Computed values

According to r2SCAN+rVV10, K adatom on a free-standing 1H-MoS2 monolayer with two neighbouring V_S2 column vacancies, top and bottom S missing in each (at its adsorption site) has a Bader charge of K of 0.89 e, a local magnetic moment on the K atom from Hirshfeld partitioning of 0.00 Bohr magnetons, a total spin moment of the cell of 1 Bohr magnetons, a closest K–S distance of 3.38 Å and a closest K–Mo distance of 3.67 Å. At the DFT (r2SCAN) level, an extra K atom in organosilicate glass (SiCOH) with two methyl groups to three Si (charge +1, mean over cells) (remark: the glass is a bond-switching model) shows a Bader charge of K in the initial-state minimum before the hop of 0.91 e, a total magnetisation at the starting point of the migration path of 0 Bohr magnetons, a minimum K–neighbour separation at the beginning of the migration path of 2.73 Å and a strain energy of the amorphous host at the initial state of the hop of 0.30 eV.